YAuOS (Cmme, #67), biaxially strained by +2% in the (001) plane by GW (G0W0 from r2SCAN) -> calculated band gap 1.04 eV
Ag3Zn2F7 (I4/mmm, #139) by optB88-vdW -> calculated band gap 1.21 eV
Li2CuSbS4 (Pc, #7) by hybrid DFT (HSE06) -> calculated band gap 2.15 eV
PbGe14Si (P3m1), at 1 GPa by DFT (LDA) -> calculated band gap 0.00 eV